Calculated properties

Task: estimate the BEEF-vdW on rescaled rev-vdW-DF2 geometries result for Pd filling a single Rh vacancy 0.5 Å beneath the MnP-type RhSi(011) surface with Si termination (axes chosen so that b < a < c) (remark: the same calculation in rev-vdW-DF2 missed its lab check on pure metals).
Answer: substitution energy (Pd taken from solid Pd, Rh returned to solid Rh) 0.30 eV and segregation energy (from the like site 3.3 Å deep, negative if this site is favored) -0.21 eV

Task: estimate the rev-vdW-DF2 result for SiH2CH3/CoSi(100) (Co/Si termination, acac precoverage 2.6 × 10¹⁴ cm⁻²) (1.56 nm² cell, acac: acetylacetonate).
Answer: net Bader charge on the adsorbate 0.15 e, work function change on adsorption -0.19 eV and highest harmonic wavenumber of the adsorbate 3036 cm-1

Q: What does r2SCAN+rVV10 give for the ligand transfer F* + AlCl(CH3)2 → CH3* + AlFCl(CH3), which hands CH3 to a top La atom (originally bonded to 9 F; already with 2 CH3 in place of as many F) on (0001) facet of LaF3 (lateral cell area of 1.33 nm²) (remark: this method missed its lab check on barriers; a higher saddle may lie on the way; the ligand ends on another atom)?
A: The overall barrier (largest rise from any state to a later one, desorption included) is 2.90 eV.

Q: What does HSE06 hybrid DFT give for N at the O position in cubic In2O3 (charge +2, spin 1/2, about C1 symmetry, nucleus: O with 4 In at 2.09 to 2.29 Å, 3.23 Å from the atom with the most spin)?
A: The principal ¹⁷O hyperfine value (smallest in size) is -2.64 MHz, the principal ¹⁷O hyperfine value (middle in size) is -2.70 MHz, the principal ¹⁷O hyperfine value (largest in size) is -16.3 MHz and the core-polarization part of the isotropic ¹⁷O hyperfine coupling is 3.76 MHz.

Q: What does r2SCAN meta-GGA give for Si2N2O [Cmc21] (sinoite structure, axes c < b < a, shear on (001) along [110], other stresses relaxed)?
A: The strain normal to the plane (at 1.4% shear strain) is 0.0 %, the strain normal to the plane (at 3.5% shear strain) is 0.0 %, the strain normal to the plane (at 7% shear strain) is -0.1 %, the strain normal to the plane (at 10.5% shear strain) is -0.2 %, the strain normal to the plane (at 14% shear strain) is -0.4 % and the strain normal to the plane (at 17.5% shear strain) is -0.6 %.

Q: What does r2SCAN meta-GGA give for Ni substituting for Cu at the Σ5 (310)[001] symmetric tilt grain boundary in θ-CuAl2 (substituting for Cu on the boundary plane, one solute atom per 0.91 nm²) (remark: not checked against measurements)?
A: The segregation energy from a substitutional site in bulk CuAl2 (negative if bound) is -0.01 eV.

Task: estimate the r2SCAN-D4/SMD//B3LYP-D4 result for the F⁻-assisted reaction SiF3-OSi(OH)3 + H2O (aq, Si-O cleavage, SiO2 cluster model) (3 additional explicit water molecules, 1 M etchant, associative pathway, not the lowest path found) (remark: this method missed its lab check; the vibrations don't confirm a saddle).
Answer: Gibbs energy barrier at 25 °C (largest rise from the reactants or any minimum reached first) 44.3 kJ/mol

Task: estimate the HSE06 on r2SCAN geometries result for an O atom (bonded to 2 In and 1 Zn; 3.05 Å from the defect) at an O vacancy (charge +2; the missing O was bonded to 4 In; nearest metals In at 2.3 Å, In at 2.5 Å, In at 2.6 Å, Zn at 3.2 Å and In at 3.4 Å) in amorphous oxide with a metal composition of In:Ga:Zn = 4:2:3 (remark: such values missed their lab check; a learned potential made the glass).
Answer: quadrupole coupling C_Q of ¹⁷O -4.49 MHz

Task: estimate the DD-r2SCAN result for the complex formed by Si at the Hf position and interstitial H in baddeleyite-type HfO2 (total spin moment of 0 μB in the +1 charge state and 1 μB in the 0 charge state) (remark: one charge is never the lowest (negative U); from an extrapolated curve; such values missed their lab check).
Answer: relaxation energy (charge 0, from the geometry of charge +1) 2.58 eV

Q: What does r2SCAN + one-dimensional multiphonon theory with HSE06 coupling give for Sn at the Hf position in zircon-type HfSiO4 (total spin moment of 1 μB in the -1 charge state and 0 μB in the -2 charge state) (remark: one charge is never the lowest (negative U); the repulsion is overstated; such values missed their lab check badly, and real capture can be far faster)?
A: The direct multiphonon capture cross-section at 300 K (electron capture at charge -1) is 3.6e-20 cm².

Q: What does r2SCAN+rVV10 give for the oxygen vacancy (V_O) close to the interface of SnO(001) with amorphous Al2O3 (2.8 Å into the SnO from interface 2, at a site bonded to 4 Sn, Fermi level at the VBM of SnO, against O2 molecules) (remark: one site in one model; not converged with the cell's size; not checked against measurements)?
A: The formation energy (charge +2) is 4.99 eV.

Q: What does harmonic transition-state theory on RPBE//rev-vdW-DF2 give for the reaction Ru(CH2CHCHCH2)(PhEt)* → Ru(CH2CHCHCH)(PhEt)* + H* on Ru(10-15) precovered with 11.8 H per nm² (1.69 nm² cell, PhEt: ethylbenzene) (remark: an adsorbate's ring lies on the surface, and has nearly left its metal; the barrier may be too low, as DFT didn't follow the whole path; may be too fast, as any rise to the separated fragments isn't counted)?
A: The log10 of the forward rate constant in s⁻¹ (200 °C) is 6.5, the log10 of the forward rate constant in s⁻¹ (300 °C) is 7.6 and the log10 of the forward rate constant in s⁻¹ (400 °C) is 8.4.

Task: estimate the r2SCAN on r2SCAN+rVV10 geometries result for 2H-phase WS2 (P63/mmc) with 6.25% substitution of Te for S (dopant density 2.3×10²¹ cm⁻³) (layered bulk crystal, periodic neutral dopants, pristine r2SCAN+rVV10 cell, no SOC) (remark: not checked against measurements).
Answer: energy of the conduction valley at 0.25 of the way from K to H relative to the band edge (undoped host) 0.168 eV and change on doping in the energy of the conduction valley at 0.25 of the way from K to H relative to the band edge 0.157 eV

Q: What does HSE06 (partly with r2SCAN force constants) + T-matrix give for Zr at the Sn position in rutile SnO2 (neutral charge state) (remark: not checked against measurements)?
A: The lowest resonant phonon-scattering frequency (sharp or broad, from the scattering phase shifts) is 3.1 THz.

Q: What does r2SCAN on r2SCAN+rVV10 geometries give for a surface W atom (bonded to H, 2 O and 10 W; 1.1 Å below the adsorbate-free surface's top heavy atom) beside the adsorbed product of the step N2H4 → NHNH2* + H* (N2H4 dissociates at a bond to H) on O-covered W(110) (0.50 ML, threefold sites, 2×1) (surface coverage 0.88 nm⁻²) (remark: the product may have lower forms)?
A: The Bader charge of W (ground state) is 0.78 e and the Bader charge of W (with the core hole, counting its charge) is 0.21 e.

Task: estimate the LAK on r2SCAN geometries result for AlAs (F-43m) with Si replacing 3.12% of the Al atoms (6.8×10²⁰ cm⁻³) (periodic charge-neutral doping, pristine r2SCAN lattice constants, SOC not included) (remark: not checked against measurements).
Answer: Fermi level above the conduction band edge (undoped host with as many electrons in rigid bands) 0.301 eV and density of states at the Fermi level (undoped host with as many electrons in rigid bands) 3.9e+21 per eV per cm³

Q: What does HSE06 hybrid DFT give for Al on Si's site next to Sc on Si's site in 4H-SiC [P63mc] (in its lowest form at each charge) (remark: the pair may not be bound; not checked against measurements)?
A: The relaxation volume (charge -2, Fermi level at the valence band top) is 13.9 Å³, the relaxation volume (charge -2, Fermi level at the conduction band bottom) is 13.1 Å³, the slope of the formation energy with tensile biaxial strain in the (001) plane (charge -2, Fermi level at the valence band top) is -355 meV/%, the slope of the formation energy with tensile strain under uniaxial stress along [100] (charge -2, Fermi level at the valence band top, minimum over orientations) is -142 meV/% and the slope of the formation energy with tensile strain under uniaxial stress along [100] (charge -2, Fermi level at the valence band top, maximum over orientations) is -140 meV/%.

Q: What does ωB97X-D3(BJ) give for gaseous Ta(OH)2Cl3?
A: The dipole moment is 3.14 D.

Task: estimate the rev-vdW-DF2 result for solid Ni(C14H14) (C14H14 has SMILES C(=CCc1cc[cH-]c1)Cc1cc[cH-]c1) (crystalline molecular solid, P21/c symmetry, primitive-cell Z = 8) (remark: this method missed its lab check on differences between like compounds; this functional's sublimation energies depend on the pseudopotentials).
Answer: static sublimation energy (no vibrations) 102.2 kJ/mol, sublimation enthalpy at 298 K (estimated as the static energy minus 2RT) 97.3 kJ/mol, energy to separate the crystal into unrelaxed molecules 103.2 kJ/mol and energy change of a free molecule on relaxing from its shape in the crystal -1.0 kJ/mol

Q: What does ωB97X-D3(BJ) give for the gas-phase addition MoO2(acac)2 + BH3 → MoH(O)(BH2O)(acac)2 (acac: acetylacetonate)?
A: The Hirshfeld charge on the Mo in the first reactant is 0.93 e, the B-H distance (reacting bond in the second reactant) is 1.20 Å, the B-H Mayer bond order (reacting bond in the second reactant) is 0.98 and the Hirshfeld charge on the B in the second reactant is 0.18 e.

Task: estimate the r2SCAN+rVV10 result for a free-standing (101) film of 6 cation layers cut from tetragonal (P42/nmc) ZrO2 (indexed on a 3.6 × 3.6 × 5.2 Å cell, bare, doped with 1 Be for Zr and 1 O vacancy per 45 Å² cell, dopants in the outermost cation layer) (remark: this method missed its lab check; the doped film is only metastable with the dopants in the middle).
Answer: segregation energy from the film's middle (negative if favorable) -1.562 eV per Be

Q: What does LAK on r2SCAN geometries give for InSb (F-43m) with Si replacing 3.12% of the In atoms (4.5×10²⁰ cm⁻³) (ordered doping with neutral centers, lattice parameters constrained to undoped r2SCAN+rVV10 values, excluding spin-orbit coupling) (remark: not checked against measurements)?
A: The shift on doping of the lowest level into which the conduction band edge splits is -0.170 eV, the spectral weight of the lowest level into which the conduction band edge splits is 86 %, the shift on doping of the second-lowest level into which the conduction band edge splits is 0.416 eV and the spectral weight of the second-lowest level into which the conduction band edge splits is 11 %.

Task: estimate the HSE06 ΔSCF on r2SCAN geometries result for an O atom (neighbours Ga at 1.88 Å (which has 5 O), Zn at 1.93 Å (4 O), In at 2.13 Å (5 O); 1.88 Å from the defect) at an O vacancy (charge +2; the missing O was bonded to 2 In and 1 Zn; nearest metals Zn at 2.2 Å, In at 2.3 Å, In at 2.9 Å, Ga at 3.0 Å and In at 3.6 Å) in amorphous oxide with a metal composition of In:Ga:Zn = 10:1:1 (remark: not checked against measurements; a learned potential made the glass; without the cell's charged background, about 0.2 eV higher per unit of positive charge).
Answer: core-level O 1s binding-energy shift (relative to its element's mean in the defect-free film) 0.35 eV

Q: What does PBEsol on HSE06 geometries give for Rh at the Si position in beta-Si3N4 [P63/m] (spin-3/2 center with charge -2, near-Cs symmetry)?
A: The net spin on all the N atoms is 0.92 electrons, the net spin on all the Rh atoms is 1.86 electrons and the net spin on all the Si atoms is 0.22 electrons.